DFT results

Crystal & Functional & Smallest bond length between H of the adsorbate and Rh of the surface [Å] \\
\hline
atomic hydrogen adsorbed on rhodium (111) & rev-vdW-DF2 & 1.84 \\